Simulation summary

Compound; Symmetry; System; Functional; Result; experimental value
ordered Hf0.5Ti0.5O2; I41/amd, no. 141; -; DFT-PBE; calculated band gap 1.45 eV; Hf0.5Ti0.5O2 (orthorhombic, Pbcn): optical gap = 3.42 eV (nanostructure, nanocrystalline sputtered film, allowed indirect transition, optical transmission)
cadmium pyrophosphate (Cd2P2O7); C2/m, no. 12; -; rSCAN; "calculated widest gap near the Fermi level 3.418 eV; calculated gap between filled and empty levels 3.418 eV"; -
ScIn2GaO6; R3; Sn substituting for Ga, 1 in 4; PET-OMat-S (machine-learned potential); substitution energy 0.91 eV; -
ordered Ba0.25Sr0.75S; Pm-3m, no. 221; -; DFT-PBE; electron effective mass 0.42 electron masses; -
BaPb2SrHF7; Amm2, no. 38; -; DFT-PBEsol; mean distance from Pb to its 8 nearest neighbours 2.551 Å; -
ordered W0.5Mo0.5SSe; P-6m2, no. 187; neutral molybdenum vacancy (VMo), under -1.5% of biaxial strain in the (0001) plane (on the ordered crystal's own axes), 24-atom cell, from the pure elements; MACE-MPA-0+D3(BJ) (machine-learned potential); formation energy 3.79 eV; -
Hf2CrN3; P-3m1; Zr substituting for Hf, 25% Zr; DFT-PBE; "density of states within about 0.4 eV of the Fermi level 0.324 states/eV per atom; spin polarisation near the Fermi level -9.09 %; net spin moment of the cell 4.019 μB; largest spin moment on one atom 1.859 μB"; -
lanthanum oxide (La2O3); C2/m, no. 12; nitrogen on the oxygen site (NO) (4-fold site), under -2.4% of biaxial strain in the (10-10) plane, 1 in 24; WC; "net spin moment of the cell 1 μB; largest spin moment on one atom 0.672 μB"; -
MoNbSe4; -; gallium on the niobium site (GaNb) in a sheet, 16.7% Ga; SCAN; work function 5.63 eV; -
ordered GaSe0.5S0.5; P3m1, no. 156; -; DFT-r2SCAN; calculated band gap 1.60 eV; -
SnSiO4; I41/amd; (110) surface, 7.0 Å film; DFT-PBE; surface energy 0.95 J/m²; -
Nb2CTe (100); Imm2, no. 44; 4.8 Å film; DFT-PBE; density of states within about 0.2 eV of the Fermi level 0.646 states/eV per atom; -
L10 PdCo; -; -; DFT-PBEsol; "resistivity times mean free path, ρλ (mean over directions) 6.243 10⁻¹⁶ Ω m²; resistivity times mean free path, ρλ (in the basal plane) 6.275 10⁻¹⁶ Ω m²; resistivity times mean free path, ρλ (along c) 6.181 10⁻¹⁶ Ω m²; energy of mixing from Pd and Co in the Fm-3m structure 74.90 meV/atom"; -
ordered Sn1.5GeSi0.5N4; Imm2, no. 44; -; DFT-PBE; "calculated widest gap near the Fermi level 0.719 eV; calculated gap between filled and empty levels 0.719 eV"; -
W2MoS4Se2; -; sheet; DFT-PBEsol; ionization energy 5.56 eV; -
Ag3Pt; Pm-3m, no. 221; neutral platinum on the silver site (PtAg), 32-atom cell, Ag-rich; DFT-PBEsol; formation energy 0.15 eV; -